At the r2SCAN+U level, Dy2Co(SO4)2(TeO3)2 (P-1) (at 300 K) shows a frequency below which heat is carried (90%) of 166 cm-1.
At the r²SCAN level, K2SrP2O6 (C2/m) (at 300 K) shows a frequency below which heat is carried (50%) of 72 cm-1.
According to r²SCAN, skutterudite iridium triphosphide (Im-3) (at 600 K) has a frequency below which heat is carried (50%) of 60 cm-1 and a frequency below which heat is carried (90%) of 139 cm-1.
At the r²SCAN level, potassium biselenite (KHSeO3) (P-1) (at 300 K) shows a frequency below which heat is carried (90%) of 159 cm-1.
At the r²SCAN level, CuAuF6 (R-3) (at 300 K) shows a frequency below which heat is carried (50%) of 52 cm-1 and a frequency below which heat is carried (90%) of 183 cm-1.
At the r²SCAN level, zabuyelite (dilithium carbonate) (C2/c) (at 300 K) shows a frequency below which heat is carried (50%) of 88 cm-1 and a frequency below which heat is carried (90%) of 192 cm-1.
At the r2SCAN+U level, Sr2CoNbO6 (Fm-3m) (at 600 K) shows a frequency below which heat is carried (50%) of 148 cm-1 and a frequency below which heat is carried (90%) of 398 cm-1.
At the r²SCAN level, α-trimagnesium diarsenide (at 600 K) shows a frequency below which heat is carried (50%) of 41 cm-1 and a frequency below which heat is carried (90%) of 101 cm-1.
According to r²SCAN, RbLi2Ga2(BO3)3 (P2/c) (at 300 K) has a frequency below which heat is carried (50%) of 62 cm-1 and a frequency below which heat is carried (90%) of 208 cm-1.
At the r2SCAN+rVV10 level, Rb2MoO2S2 (C2/c) (at 300 K) shows a frequency below which heat is carried (90%) of 113 cm-1.
According to r²SCAN, Ca4Al6O12Te (I-43m) (at 300 K) has a frequency below which heat is carried (50%) of 54 cm-1.
According to r²SCAN, SrB5O7F3 (Cmc21) (at 300 K) has a frequency below which heat is carried (90%) of 500 cm-1.
According to r²SCAN, Er3Al5O12 garnet (at 300 K) has a frequency below which heat is carried (50%) of 55 cm-1 and a frequency below which heat is carried (90%) of 149 cm-1.
According to r²SCAN, AlAsO4 (I-4) (at 600 K) has a frequency below which heat is carried (50%) of 74 cm-1 and a frequency below which heat is carried (90%) of 173 cm-1.
At the r²SCAN level, gadolinium bromide tungstate (GdWO4Br) (P-1) (at 300 K) shows a frequency below which heat is carried (50%) of 37 cm-1.
At the r²SCAN level, o-phosphoric anhydride (at 300 K) shows a frequency below which heat is carried (50%) of 98 cm-1 and a frequency below which heat is carried (90%) of 408 cm-1.
According to r²SCAN, calcium pyroselenite (CaSe2O5) (Pbcn) (at 300 K) has a frequency below which heat is carried (50%) of 45 cm-1.
At the r2SCAN+rVV10 level, nickel(II) perchlorate (Ni(ClO4)2) (R-3) (at 300 K) shows a frequency below which heat is carried (50%) of 63 cm-1.
According to r²SCAN, BiTa7O19 (P-6c2) (at 300 K) has a frequency below which heat is carried (50%) of 64 cm-1.
According to r2SCAN+U, dimanganese trisulfate (Mn2(SO4)3) (R-3) (at 600 K) has a frequency below which heat is carried (90%) of 178 cm-1.
At the r²SCAN level, BiTiSbO6 (P-31c) (at 300 K) shows a frequency below which heat is carried (50%) of 88 cm-1 and a frequency below which heat is carried (90%) of 359 cm-1.
According to r2SCAN+U, iron(III) sulfate fluoride (Fe(SO4)F) (C2/c) (at 600 K) has a frequency below which heat is carried (50%) of 73 cm-1 and a frequency below which heat is carried (90%) of 313 cm-1.
At the r²SCAN level, cubic dysprosium sesquioxide (at 300 K) shows a frequency below which heat is carried (50%) of 47 cm-1 and a frequency below which heat is carried (90%) of 113 cm-1.
According to r²SCAN, pentacalcium fluoride triphosphate (Ca5(PO4)3F) (P63/m) (at 300 K) has a frequency below which heat is carried (90%) of 225 cm-1.